{"compound": "Al(C₂H₅)₂(CH₃O)(a) → Al(C₂H₅)(CH₃O)(a) + C₂H₅(a) at the Al-terminated Al₃Ta(110) surface", "method": "harmonic transition-state theory on RPBE//rev-vdW-DF2", "remark": "an earlier saddle may be higher; no saddle, and the path may rise further", "log10 k_fwd (s⁻¹) at 200 °C": 13.0, "log10 k_fwd (s⁻¹) at 300 °C": 13.1, "log10 k_fwd (s⁻¹) at 400 °C": 13.1, "log10 of the reverse rate constant in s⁻¹ at 300 °C, per site at unit coverages": 11.2, "reactive sticking coefficient at 300 °C (log10)": -0.1}
{"compound": "the reaction CH3NC(CH3)(O)NCH3* → CH3NC(CH3)(O)NCH2* + H* on Co(0001)", "method": "harmonic transition-state theory on r2SCAN+rVV10//rev-vdW-DF2", "remark": "the same calculation in rev-vdW-DF2 missed its lab check on barriers", "log10 k_fwd (s⁻¹) at 200 °C": 13.0, "log10 k_fwd (s⁻¹) at 300 °C": 13.1, "log10 k_fwd (s⁻¹) at 400 °C": 13.1, "log10 of the reverse rate constant in s⁻¹ at 300 °C, per site at unit coverages": 9.3}
{"compound": "the reaction CH3CH2C* → CH3CHC* + H* on Co/Si-terminated CoSi(100)", "method": "harmonic transition-state theory on rev-vdW-DF2", "remark": "this method missed its lab check on barriers", "log10 k_fwd (s⁻¹) at 200 °C": 6.4, "log10 k_fwd (s⁻¹) at 300 °C": 7.6, "log10 k_fwd (s⁻¹) at 400 °C": 8.4, "log10 of the reverse rate constant in s⁻¹ at 300 °C, per site at unit coverages": 9.4}
{"compound": "the reaction MoCp(CO)2(NO)* + O* → Mo(cyclo[CCHCHCHCH])(CO)2(NO)* + OH* on Mo(321)", "method": "harmonic transition-state theory on optB88-vdW//rev-vdW-DF2", "remark": "the same calculation in rev-vdW-DF2 missed its lab check on barriers", "log10 of the forward rate constant in site⁻¹ s⁻¹ at 200 °C and unit coverages": -8.0, "log10 of the forward rate constant in site⁻¹ s⁻¹ at 300 °C and unit coverages": -4.4, "log10 of the forward rate constant in site⁻¹ s⁻¹ at 400 °C and unit coverages": -1.8, "log10 of the reverse rate constant in s⁻¹ at 300 °C, per site at unit coverages": -1.7}
{"compound": "the reaction CHCO* → CH* + CO* on Ir(211)", "method": "harmonic transition-state theory on optB88-vdW//rev-vdW-DF2", "remark": "the same calculation in rev-vdW-DF2 missed its lab check on barriers", "log10 k_fwd (s⁻¹) at 200 °C": 9.6, "log10 k_fwd (s⁻¹) at 300 °C": 10.4, "log10 k_fwd (s⁻¹) at 400 °C": 10.9, "log10 of the reverse rate constant in s⁻¹ at 300 °C, per site at unit coverages": -1.7}
{"compound": "reaction cyclo[CH(SiCl2)CHCHCHCH]* → (Cp)* + SiCl2* on Si-terminated ZrSi2(021) (axes c < a < b)", "method": "harmonic transition-state theory on optB88-vdW//rev-vdW-DF2", "remark": "the same calculation in rev-vdW-DF2 missed its lab check on barriers", "log10 k_fwd (s⁻¹) at 200 °C": 7.9, "log10 k_fwd (s⁻¹) at 300 °C": 8.9, "log10 k_fwd (s⁻¹) at 400 °C": 9.5, "log10 of the reverse rate constant in s⁻¹ at 300 °C, per site at unit coverages": 5.1}
{"compound": "the reaction SiCl2CH3* → SiClCH3* + Cl* on Cu(111)", "method": "harmonic transition-state theory on optB88-vdW//rev-vdW-DF2", "remark": "the same calculation in rev-vdW-DF2 missed its lab check on barriers", "log10 k_fwd (s⁻¹) at 200 °C": 9.8, "log10 k_fwd (s⁻¹) at 300 °C": 10.3, "log10 k_fwd (s⁻¹) at 400 °C": 10.7, "log10 of the reverse rate constant in s⁻¹ at 300 °C, per site at unit coverages": 10.8}
{"compound": "the reaction Rh(Me-amd)* + H* → Rh* + HMe-amd* on Rh(111)", "system": "HMe-amd: N,N'-dimethylacetamidine, Me-amd: N,N'-dimethylacetamidinate", "method": "harmonic transition-state theory on r2SCAN+rVV10//rev-vdW-DF2", "remark": "the same calculation in rev-vdW-DF2 missed its lab check on barriers; the saddle is only one stage's, and another may be higher; DFT didn't follow the whole path; the slab's lower magnetic state isn't used", "log10 of the forward rate constant in site⁻¹ s⁻¹ at 200 °C and unit coverages": 5.7, "log10 of the forward rate constant in site⁻¹ s⁻¹ at 300 °C and unit coverages": 7.1, "log10 of the forward rate constant in site⁻¹ s⁻¹ at 400 °C and unit coverages": 8.1, "log10 of the reverse rate constant in s⁻¹ at 300 °C, per site at unit coverages": 10.6}